Calculated properties

According to HSE06//r²SCAN+rVV10, the reaction O(surface) + 1/2 S2(g) → S(surface) + 1/2 O2(g) on initially bare rutile GeO2(110), after replacing 3.7 O per nm² by S (1.07 nm² surface cell) (remark: not checked against measurements; a rebuilt layer, which a real surface needn't reach; sensitive to the slab's thickness) has a mean reaction energy (from zero up to this coverage) of 1.77 eV.